First-principles data

Ti₂NbHgB₄ in P6̄m2, spin-orbit: if heavy by Ziman's formula (on r2SCAN's electron-phonon coupling, with PBEsol's spin-orbit correction) → rise of the phonon-limited resistivity with temperature at 300 K in r2SCAN, with any correction for spin-orbit coupling 0.422 % per K
alpha-WSi₂, spin-orbit: if heavy by Ziman's formula (on r2SCAN's electron-phonon coupling, with PBEsol's spin-orbit correction) → rise of the phonon-limited resistivity with temperature at 300 K in r2SCAN, with any correction for spin-orbit coupling 0.420 % per K
Li₂Y₂MgHfZr₃N₈ in P3m1, spin-orbit: if heavy by Ziman's formula (on r2SCAN's electron-phonon coupling, with PBEsol's spin-orbit correction) → rise of the phonon-limited resistivity with temperature at 300 K in r2SCAN, with any correction for spin-orbit coupling 0.467 % per K
TaMo₂ in P4/mmm by Ziman's formula (on r2SCAN's electron-phonon coupling, with PBEsol's spin-orbit correction) → rise of the phonon-limited resistivity with temperature at 300 K in r2SCAN, with any correction for spin-orbit coupling 0.378 % per K
LiNi₂Sn in Fm3̄m, spin-orbit: if heavy by Ziman's formula (on r2SCAN's electron-phonon coupling, with PBEsol's spin-orbit correction) → rise of the phonon-limited resistivity with temperature at 300 K in r2SCAN, with any correction for spin-orbit coupling 0.352 % per K
Ta3B2 in P4/mbm by Ziman's formula (on r2SCAN's electron-phonon coupling, with PBEsol's spin-orbit correction) → rise of the phonon-limited resistivity with temperature at 300 K in r2SCAN, with any correction for spin-orbit coupling 0.418 % per K
BaTa₄O₆ in P4/mmm, spin-orbit: if heavy by Ziman's formula (on r2SCAN's electron-phonon coupling, with PBEsol's spin-orbit correction) → rise of the phonon-limited resistivity with temperature at 300 K in r2SCAN, with any correction for spin-orbit coupling 0.415 % per K
ScZr₃Pd₄Pt₈ in I4/mmm, spin-orbit: if heavy by Ziman's formula (on r2SCAN's electron-phonon coupling, with PBEsol's spin-orbit correction) → rise of the phonon-limited resistivity with temperature at 300 K in r2SCAN, with any correction for spin-orbit coupling 0.355 % per K
RhPd₂Sn₄ in R3̄m, spin-orbit: if heavy by Ziman's formula (on r2SCAN's electron-phonon coupling, with PBEsol's spin-orbit correction) → rise of the phonon-limited resistivity with temperature at 300 K in r2SCAN, with any correction for spin-orbit coupling 0.346 % per K
Hf₂ZnGe₂As₂ in P4̄m2, spin-orbit: if heavy by Ziman's formula (on r2SCAN's electron-phonon coupling, with PBEsol's spin-orbit correction) → rise of the phonon-limited resistivity with temperature at 300 K in r2SCAN, with any correction for spin-orbit coupling 0.369 % per K
RhIrP in F4̄3m, spin-orbit: if heavy by Ziman's formula (on r2SCAN's electron-phonon coupling, with PBEsol's spin-orbit correction) → rise of the phonon-limited resistivity with temperature at 300 K in r2SCAN, with any correction for spin-orbit coupling 0.379 % per K
WTcSiP in Pmm2, spin-orbit: if heavy by Ziman's formula (on r2SCAN's electron-phonon coupling, with PBEsol's spin-orbit correction) → rise of the phonon-limited resistivity with temperature at 300 K in r2SCAN, with any correction for spin-orbit coupling 0.385 % per K
Ir₂B in P6₃/mmc by Ziman's formula (on r2SCAN's electron-phonon coupling, with PBEsol's spin-orbit correction) → rise of the phonon-limited resistivity with temperature at 300 K in r2SCAN, with any correction for spin-orbit coupling 0.366 % per K
CsTi4Ge2Si2Te4 in Cmm2, spin-orbit: if heavy by Ziman's formula (on r2SCAN's electron-phonon coupling, with PBEsol's spin-orbit correction) → rise of the phonon-limited resistivity with temperature at 300 K in r2SCAN, with any correction for spin-orbit coupling 0.390 % per K
CaRhIr in Imma, spin-orbit: if heavy by Ziman's formula (on r2SCAN's electron-phonon coupling, with PBEsol's spin-orbit correction) → rise of the phonon-limited resistivity with temperature at 300 K in r2SCAN, with any correction for spin-orbit coupling 0.345 % per K
Mg₃Ta₅Au₄ in P4/mmm, spin-orbit: if heavy by Ziman's formula (on r2SCAN's electron-phonon coupling, with PBEsol's spin-orbit correction) → rise of the phonon-limited resistivity with temperature at 300 K in r2SCAN, with any correction for spin-orbit coupling 0.347 % per K
TiSiTe in P4/nmm, spin-orbit: if heavy by Ziman's formula (on r2SCAN's electron-phonon coupling, with PBEsol's spin-orbit correction) → rise of the phonon-limited resistivity with temperature at 300 K in r2SCAN, with any correction for spin-orbit coupling 0.406 % per K
PbSc3Te6 in R-3, spin-orbit: if heavy by Ziman's formula (on r2SCAN's electron-phonon coupling, with PBEsol's spin-orbit correction) → rise of the phonon-limited resistivity with temperature at 300 K in r2SCAN, with any correction for spin-orbit coupling 0.352 % per K
L12 TaIr3 in Pm-3m, spin-orbit: if heavy by Ziman's formula (on r2SCAN's electron-phonon coupling, with PBEsol's spin-orbit correction) → rise of the phonon-limited resistivity with temperature at 300 K in r2SCAN, with any correction for spin-orbit coupling 0.363 % per K
TiW₂Tc in F4̄3m, spin-orbit: if heavy by Ziman's formula (on r2SCAN's electron-phonon coupling, with PBEsol's spin-orbit correction) → rise of the phonon-limited resistivity with temperature at 300 K in r2SCAN, with any correction for spin-orbit coupling 0.384 % per K
ZrTaB₄ in P6/mmm, spin-orbit: if heavy by Ziman's formula (on r2SCAN's electron-phonon coupling, with PBEsol's spin-orbit correction) → rise of the phonon-limited resistivity with temperature at 300 K in r2SCAN, with any correction for spin-orbit coupling 0.479 % per K
ordered Ba₀.₅Ca₀.₅Au₂ in P6/mmm by Ziman's formula (on r2SCAN's electron-phonon coupling, with PBEsol's spin-orbit correction) → rise of the phonon-limited resistivity with temperature at 300 K in r2SCAN, with any correction for spin-orbit coupling 0.338 % per K
D022 HfAl3 in I4/mmm, spin-orbit: if heavy by Ziman's formula (on r2SCAN's electron-phonon coupling, with PBEsol's spin-orbit correction) → rise of the phonon-limited resistivity with temperature at 300 K in r2SCAN, with any correction for spin-orbit coupling 0.393 % per K
Mg4PdPtAg2 in P4/mmm, spin-orbit: if heavy by Ziman's formula (on r2SCAN's electron-phonon coupling, with PBEsol's spin-orbit correction) → rise of the phonon-limited resistivity with temperature at 300 K in r2SCAN, with any correction for spin-orbit coupling 0.352 % per K